Calculated properties

formula & symmetry & system & method & remark & calculated ε(lowest unoccupied) − ε(highest occupied) [eV] \\
\hline
Sn3Si15Ge16Sb2 & Cm & middle pair & PBE & - & 0.000 \\
ordered Ge$_{0.25}$Si$_{0.75}$ & Fmm2 & P$_{\mathrm{Ge}}$ defect, 1/8 substitution & GFN1-xTB (tight binding) & - & 0.000 \\
Sr$_2$FeH$_6$ & Fm$\bar{3}$m & neutral Fe$_{\mathrm{i}}$ defect, supercell size: 36 atoms & PBE & doubtful: the moment doesn't fit the electron count, so bands are partly filled on this k-mesh & 0.000 \\
ordered WS$_{1.5}$Se$_{0.5}$ & P3m1 & Fe$_{\mathrm{W}}$ defect (next to 6 S), (0001)-oriented, in-plane biaxial strain of +1%, 1 of 8 sites doped & r2SCAN+rVV10 & doubtful: the moment doesn't fit the electron count, so bands are partly filled on this k-mesh & 0.000 \\